Simulation summary

The neutral Fe_Ni defect in tetragonal FePt4Ni4 (space group I4/mmm) (27-atom cell, from the pure elements) was studied in GGA-PBEsol, where its defect formation energy equals -0.17 eV.
Within GGA-PBEsol, the neutral V_O defect (site 4 of 4) in triclinic Zn2GeSi2O8 (space group P-1) (26-atom cell, from the pure elements) (remark: doubtful: it relaxed to a cell whose proportions differ from the given one's by over 8%) is found to have a defect formation energy of 3.62 eV.
Within GGA-PBEsol, a neutral S vacancy in Zn4STe3 (space group Amm2) (32-atom cell, from the pure elements) is found to have a defect formation energy of 3.55 eV.
Within DFT-LDA, the neutral As_Pd defect (site 1 of 3) in tetragonal Ba2Pd4ZnAs3 (space group P-4m2) (30-atom cell, from the pure elements) (remark: doubtful: it includes the strain energy of another functional's geometry) is found to have a defect formation energy of 0.92 eV.